r2SCAN meta-GGA predicts that orthorhombic copper(II) tantalate (Pmmm, orthorhombic) has a valence band effective density of states N_v at room temperature of 1e+20 cm^-3, a valence-band separation E_v1 − E_v2 within the VBM spin channel of 0.00 eV and an energy separation between the spin-up and spin-down valence-band maxima of 0.21 eV. r2SCAN+rVV10 gives AgPuTe2 (P-421m, tetragonal) a valence band effective density of states N_v at room temperature of 5.9e+19 cm^-3, a valence-band separation E_v1 − E_v2 within the VBM spin channel of 0.00 eV and an energy separation between the spin-up and spin-down valence-band maxima of 0.14 eV. r2SCAN+U gives Li2CaMoF8 (I-4) a valence band effective density of states N_v at room temperature of 2.3e+20 cm^-3, a valence-band separation E_v1 − E_v2 within the VBM spin channel of 0.75 eV and an energy separation between the spin-up and spin-down valence-band maxima of 2.46 eV. r2SCAN+rVV10 predicts that C12H24MnN6O8 (P-1, triclinic) has a valence band effective density of states N_v at room temperature of 2.3e+20 cm^-3, a valence-band separation E_v1 − E_v2 within the VBM spin channel of 0.26 eV and an energy separation between the spin-up and spin-down valence-band maxima of 1.43 eV. r2SCAN+U+rVV10 predicts that KAg2VBr6 (P1, triclinic) has a valence band effective density of states N_v at room temperature of 1e+20 cm^-3, a valence-band separation E_v1 − E_v2 within the VBM spin channel of 0.10 eV and an energy separation between the spin-up and spin-down valence-band maxima of 0.03 eV. r2SCAN+U predicts that Mn(CO3)2 (P21/c) has a valence band effective density of states N_v at room temperature of 2.1e+20 cm^-3, a valence-band separation E_v1 − E_v2 within the VBM spin channel of 0.06 eV and an energy separation between the spin-up and spin-down valence-band maxima of 0.04 eV. r2SCAN+U+rVV10 gives NH4MnCl3 (P21/c, monoclinic) a valence band effective density of states N_v at room temperature of 2.4e+20 cm^-3, a valence-band separation E_v1 − E_v2 within the VBM spin channel of 0.00 eV and an energy separation between the spin-up and spin-down valence-band maxima of 0.07 eV. r2SCAN+U gives MnBO3 (R-3, rhombohedral) a valence band effective density of states N_v at room temperature of 9.6e+19 cm^-3, a valence-band separation E_v1 − E_v2 within the VBM spin channel of 0.03 eV and an energy separation between the spin-up and spin-down valence-band maxima of 1.50 eV.